Simulation summary

[r²SCAN] CuPtPd2 (Cmmm, orthorhombic): interband ε_2 at 3 eV = 9.1, interband ε_2 at 5 eV = 4.8
[r²SCAN] InAg4Ba2Ge3 (P-4m2, tetragonal): interband ε_2 at 3 eV = 9.0, interband ε_2 at 5 eV = 6.3
[r²SCAN] Ga3Zr10Sb3 (P-62m, hexagonal): interband ε_2 at 3 eV = 10, interband ε_2 at 5 eV = 11
[r²SCAN] Rh12TaSc3 (P4/mmm, tetragonal): interband ε_2 at 3 eV = 19, interband ε_2 at 5 eV = 9.0
[r²SCAN] IrNb6Ta (Cmmm, orthorhombic): interband ε_2 at 0.5 eV = 99, interband ε_2 at 0.75 eV = 68, interband ε_2 at 1 eV = 59, interband ε_2 at 1.25 eV = 49, interband ε_2 at 1.5 eV = 38, interband ε_2 at 2 eV = 28
[r²SCAN] NbSi (Pnma, orthorhombic): interband ε_2 at 0.5 eV = 46, interband ε_2 at 0.75 eV = 42, interband ε_2 at 1 eV = 32, interband ε_2 at 1.25 eV = 33, interband ε_2 at 1.5 eV = 26, interband ε_2 at 2 eV = 20
[r²SCAN] Cu3PdCa2As4 (P-4m2, tetragonal): interband ε_2 at 0.5 eV = 65, interband ε_2 at 0.75 eV = 48, interband ε_2 at 1 eV = 32, interband ε_2 at 1.25 eV = 16, interband ε_2 at 1.5 eV = 6.8, interband ε_2 at 2 eV = 5.0
[r²SCAN] CaGa2Al2 (P4/nmm): interband ε_2 at 3 eV = 27, interband ε_2 at 5 eV = 5.1
[r²SCAN] Nb3Si2 (P4/mbm): interband ε_2 at 3 eV = 16, interband ε_2 at 5 eV = 10
[r²SCAN] RhNbAs (Pnma, orthorhombic): interband ε_2 at 3 eV = 20, interband ε_2 at 5 eV = 9.8
[r²SCAN] Mo2Ba2N5 (C2/m, monoclinic): interband ε_2 at 3 eV = 3.8, interband ε_2 at 5 eV = 6.7
[r²SCAN] CaMgPt2Si2 (P-3m1): interband ε_2 at 0.5 eV = 18, interband ε_2 at 0.75 eV = 25, interband ε_2 at 1 eV = 15, interband ε_2 at 1.25 eV = 16, interband ε_2 at 1.5 eV = 14, interband ε_2 at 2 eV = 8.0
[r²SCAN] WMoRh2 (Pmm2): interband ε_2 at 3 eV = 29, interband ε_2 at 5 eV = 12
[r²SCAN] Ba2Zn4GaSn3 (P-4m2): interband ε_2 at 0.5 eV = 52, interband ε_2 at 0.75 eV = 30, interband ε_2 at 1 eV = 16, interband ε_2 at 1.25 eV = 13, interband ε_2 at 1.5 eV = 16, interband ε_2 at 2 eV = 21
[r²SCAN] Ru2SrGe2 (Fddd, orthorhombic): interband ε_2 at 3 eV = 10, interband ε_2 at 5 eV = 6.7
[r²SCAN] Au6Cu5Pt (Immm, orthorhombic): interband ε_2 at 3 eV = 8.0, interband ε_2 at 5 eV = 5.0
[r²SCAN] RhRu3Y2 (R-3m, rhombohedral): interband ε_2 at 3 eV = 14, interband ε_2 at 5 eV = 7.8
[r2SCAN+rVV10] PdLa6Se5 (C2/m, monoclinic): interband ε_2 at 3 eV = 4.7, interband ε_2 at 5 eV = 8.3
[r²SCAN] RuMn4Ti5 (P4/mmm, tetragonal): interband ε_2 at 0.5 eV = 53, interband ε_2 at 0.75 eV = 42, interband ε_2 at 1 eV = 32, interband ε_2 at 1.25 eV = 23, interband ε_2 at 1.5 eV = 20, interband ε_2 at 2 eV = 18
[r²SCAN] Y5NS4 (I4/mmm, tetragonal): interband ε_2 at 3 eV = 1.4, interband ε_2 at 5 eV = 4.7
[r²SCAN] Ga2Pt3Ba (P6/mmm, hexagonal): interband ε_2 at 0.5 eV = 33, interband ε_2 at 0.75 eV = 37, interband ε_2 at 1 eV = 48, interband ε_2 at 1.25 eV = 32, interband ε_2 at 1.5 eV = 20, interband ε_2 at 2 eV = 13
[r²SCAN] AlIrCeH2 (P63/mmc, hexagonal): interband ε_2 at 0.5 eV = 48, interband ε_2 at 0.75 eV = 27, interband ε_2 at 1 eV = 19, interband ε_2 at 1.25 eV = 15, interband ε_2 at 1.5 eV = 13, interband ε_2 at 2 eV = 9.9
[r²SCAN] MoTa3 (Immm, orthorhombic): interband ε_2 at 0.5 eV = 53, interband ε_2 at 0.75 eV = 51, interband ε_2 at 1 eV = 32, interband ε_2 at 1.25 eV = 31, interband ε_2 at 1.5 eV = 22, interband ε_2 at 2 eV = 18
[r²SCAN] PtSc6P2Se3 (C2/m, monoclinic): interband ε_2 at 3 eV = 8.8, interband ε_2 at 5 eV = 10